{"compound": "N₂₇Th₂₆", "space_group": "#225", "method": "r²SCAN", "ΔHf [eV per atom]": -1.69}
{"compound": "Co₄Si₂Zr", "space_group": "#136", "method": "r²SCAN", "mass per unit volume [g cm⁻³]": 7.19, "cohesive energy [eV per atom]": 5.33, "Fermi-level density of states [per eV per atom]": 0.709}
{"compound": "Ag₂BePbS₄", "space_group": "#82", "method": "r2SCAN+rVV10", "shear modulus of elasticity [GPa]": 16, "Young's modulus [GPa]": 46}
{"compound": "K₃RbTe₄", "space_group": "#25", "method": "HSE", "calculated direct band gap [eV]": 1.65}
{"compound": "Y3Th5Co5Si9", "space_group": "Amm2", "method": "r²SCAN", "remark": "the magnetic order is undecided", "max. atomic moment [μ_B]": 0.77, "μ0M [T]": 0.02, "absolute DOS spin polarization at EF [%]": 10}
{"compound": "GeLa₁₇ScSi₁₈Zn₁₇", "space_group": "#25", "method": "r²SCAN", "E_compound − E_competing phases [meV per atom]": 18, "cohesive energy [eV per atom]": 4.12, "Fermi-level density of states [per eV per atom]": 0.53}
{"compound": "FrCsS", "space_group": "P4/nmm", "method": "rev-vdW-DF2", "total magnetic moment per atom [μB/atom]": 0.00}
{"compound": "Nb₃Sb₄Te₃", "space_group": "#229", "method": "r²SCAN", "mass per unit volume [g cm⁻³]": 7.87, "E_compound − E_competing phases [meV per atom]": 73, "cohesive energy [eV per atom]": 3.95, "Fermi-level density of states [per eV per atom]": 0.67}